Computed values

crystal, space group, case, functional, remark, result
cubic Laves phase Os2Pr, -, -, "r2SCAN, with independent particles", -, film's extinction coefficient k at 193 nm 2.32; film's refractive index n at 193 nm 1.50; thickness for an optical density of 3 at 193 nm 47 nm
Ti4Ge2N7, R-3m, -, DFT (r2SCAN), -, volume 10.7 Å³/atom
trigonal As9CaCo5FeNa2Ti3W3, P31m, "(10-12)-oriented surface, without spin polarization", DFT (r2SCAN), may be polar, surface energy 1.58 J/m2
tetragonal Ge5Ir5Ta3V2, I-4m2, -, DFT (r2SCAN), -, density 12.65 g/cm³; energy above competing phases 11 meV/atom; cohesive energy 6.52 eV/atom